compound & space group & case & method & remark & result \\
\hline
interstitial N in a heterostructure of monoclinic HfO$_2$(001) between Ti$_3$AlC(001) electrodes & - & 7.5×10¹³ defects/cm² in the electrode's outermost atomic layer at interface 1 & HSE06 & one site in one model; run without spin; not checked against measurements & E$_{form}$ (E$_F$ = electrode Fermi level, μ referenced to molecular N$_2$) -2.63 eV \\
dangling orbital on indium coordinated by two P and one O in the vicinity of the interface that HfO$_2$ forms with the In-terminated (001) surface of InP & - & 0.9 Å into the InP from interface 2, the lower cation-terminated (001) face of InP against HfO2, total charge +1, reaction: In-H + H in a bond of the channel → bare In + H2 & HISS & one path at one site in one model; the bonds that change differ from those named; the products have a lower arrangement; not checked against measurements & backward barrier 1.35 eV \\
amorphous indium gallium zinc oxide with an atomic ratio of In:Ga:Zn = 3:1:2 & - & 24 Zn atoms, undefected host, quenched structure no. 4 & r2SCAN & not checked against measurements; a learned potential made the glass & SD over atoms of the Zn 1s chemical shift (initial state) 0.25 eV; lowest Zn 1s binding energy relative to the mean over Zn atoms (initial state) -0.70 eV; max. initial-state Zn 1s BE shift (vs. the mean of these Zn atoms) 0.37 eV \\
initially bare TiN(100), then modified (N replaced by O: 8.4 per nm²) & - & recoil ejection of Ti from the surface, kick along the outward normal to the Ti atom, which has 2 Ti-N and 3 Ti-O bonds to the surface and lies 0.36 Å below the highest atom, 0.71 nm² cell at 0 K, one trajectory after a recoil of 6.922 eV & r2SCAN molecular dynamics & - & PE gain (t = 111.95 fs) 5.73 eV; PE gain (t = 142.83 fs) 5.90 eV \\
loss of one O atom from adsorbed RuOF2 to the Ru(0001) surface, leaving RuF2* and O* & - & - & harmonic transition-state theory on rev-vdW-DF2 & this method missed its lab check on barriers; further bonds break past the saddle & log10 of the rate constant of the forward reaction in s⁻¹ at 200 °C 9.5; log10 of the rate constant of the forward reaction in s⁻¹ at 300 °C 10.2; log10 of the rate constant of the forward reaction in s⁻¹ at 400 °C 10.6; log10 of the reverse reaction rate per site in s⁻¹ at unit coverages and 300 °C 4.9; log10 of the probability of reaction per surface impingement from the gas at 300 °C 0.0 \\
aqueous Ge-O scission with the HF/H$_3$O⁺ pair as the etchant (Ge(OH)$_3$-OGe(OH)$_3$ cluster for GeO$_2$) & - & 3 extra explicit H2O, [preassociated etchant] = 1 M, associative mechanism & ωB97M-V/C-PCM//B3LYP-D4 & this method missed its lab check & G$_{rel}$ of the reactant complex (RC) at 25 °C, with the infinitely separated reactants set to zero 40.2 kJ/mol; G$_{rel}$ of the 1st TS (forming Ge–F bond, 25 °C, zero at separated reactants) 52.1 kJ/mol; Gibbs free energy of the first intermediate (adduct) relative to the separated reactants at 25 °C 35.8 kJ/mol; Gibbs free energy of the second intermediate (adduct) relative to the separated reactants at 25 °C 14.1 kJ/mol; Gibbs energy ΔG of the Ge–O bond-breaking transition state TS3 at 25 °C referenced to infinitely separated reactants 25.9 kJ/mol; G$_{rel}$ of the product complex (25 °C, reference: infinitely separated reactants) 33.7 kJ/mol \\
wurtzite CdS & P63mc & Hf on Cd's site, in the growth that favours it most, with chemical potentials relative to the elements of -2.27 eV for Hf and 0 eV for Cd & r2SCAN+rVV10 with HSE06 band edges + a hydrogenic model with r2SCAN's band mass & not checked against measurements & defect formation energy at the valence band maximum (q = 0) 2.33 eV \\
the gas-phase dissociative ionization e⁻ + SiCl2 → SiCl⁺ + Cl + 2 e⁻ & - & - & CCSD(T)//ωB97X-D3(BJ) & not checked against measurements & thermodynamic threshold (T = 0 K) 11.71 eV \\
the gas-phase reaction ZnCl(SH) → ZnCl + SH & - & - & ωB97M(2)//PBE0-D3(BJ) & not checked against measurements & bond dissociation energy at 298 K (as an enthalpy) 350.3 kJ/mol \\
bare NiSi(010), in the setting Pnma, whose b is the shortest axis & - & surface Si atom (bonded to 4 Ni and Si, and to Se of the adsorbate; 0.1 Å above the adsorbate-free surface's top heavy atom) beside reacted H2Se (split into Se (on Ni and Si) and 2 × H (on Si)), coverage 0.89 per nm² & r2SCAN on r2SCAN+rVV10 geometries & the thin slab distorts; the surface is metastable, as it has a lower form; other products may be lower & Bader charge on Si in the ground state 0.66 e; Bader charge on core-ionised Si, counting the hole's positive charge -0.27 e \\
gaseous ScCp2(SH) & - & - & PBE0-D3(BJ) & - & magnitude of the dipole moment 3.19 D; HOMO level -6.59 eV; calculated HOMO/LUMO gap, ΔE$_H$-L 4.99 eV; E$_{ZPE}$ 468.2 kJ/mol; standard-state entropy at 298 K 453 J/(mol K); harmonic vibrational frequency of the most intense IR band 810 cm-1 \\
hexagonal CuBa & #194 & cell and coordinates from the r²SCAN meta-GGA & PBEsol + Boltzmann transport with a constant mean free path & the same calculation in r2SCAN missed its lab check; without dispersion, so weakly bound layers or chains may lie too far apart & n$_H$(295 K) from the magnitude of the mean Hall coefficient 0.769 ×10²² cm⁻³; μ$_{Hall}$/ℓ (T = 295 K, MFP ℓ in nm) 2.50 cm²/Vs \\